Simulation summary

Compound, Space group, System, Functional, Result
Ga2AlP3, P3m1, "(11-20) facet, 3.9 Å thin film", MACE-MPA-0 (machine-learned potential), surface energy σ 0.7 J/m²
SnSiO4, P-421m, "neutral missing Si atom (v(Si)), 24-atom host supercell, chemical potentials taken from the elemental phases", MACE-MPA-0 (machine-learned potential), energy of formation 12.7 eV
L12 NbRu3, -, "neutral Ru on the Nb site (Ru(Nb)), cell size N_atoms = 32", PBE, average outward relaxation of the first-neighbor shell around the defect -0.056 angstrom; greatest distance moved by any host atom 0.056 angstrom
PbSnO2, I-4m2, "two-dimensional (2D) nanosheet, layer count 1", rVV10, ΔE_f -1.2 eV atom⁻¹